First-principles data

[hybrid DFT (HSE06)] CdHgSe2 (#1), Au dopant on a Hg site (site 1 of 2), 1-in-8 replacement: calculated widest gap near the Fermi level = 0.401 eV, calculated gap between filled and empty levels = 0.000 eV
[hybrid DFT (HSE06)] Ge2Si9C (Cm), neutral Si-on-Ge antisite (site 1 of 2), 48-atom cell: calculated widest gap near the Fermi level = 0.943 eV, calculated gap between filled and empty levels = 0.943 eV